monoclinic Li₄Sr₃Si₂N₆ (C2/m) was studied in r²SCAN, where its optical dielectric constant equals 4.68, its lattice contribution to the static dielectric constant equals 16.2, its refraction index equals 2.16, its n_max − n_min equals 0.098, its reflectivity below the band gap equals 0.135 and its optical polarizability equals 24.0 Å³ per formula unit. cubic HfP₂O₇ (Pa3̄) was studied in r²SCAN (remark: has imaginary modes), where its optical dielectric constant equals 2.66, its refraction index equals 1.63, its n_max − n_min equals 0.000, its reflectivity below the band gap equals 0.058, its optical polarizability equals 12.7 Å³ per formula unit and its ω_LO,max equals 1283 cm-1. Within r²SCAN, monoclinic La₂GaN₃ (C2/c) is found to have an optical dielectric constant of 7.66, a lattice contribution to the static dielectric constant of 30.2, a refraction index of 2.77, a n_max − n_min of 0.155, a reflectivity below the band gap of 0.220 and an optical polarizability of 15.4 Å³ per formula unit. Within r2SCAN and r2SCAN+rVV10, hexagonal BaPdTe (P6₃/mmc) is found to have an optical dielectric constant of 11.1, a lattice contribution to the static dielectric constant of 5.11, a refraction index of 3.33, a n_max − n_min of 0.831, a reflectivity below the band gap of 0.290 and an optical polarizability of 15.9 Å³ per formula unit.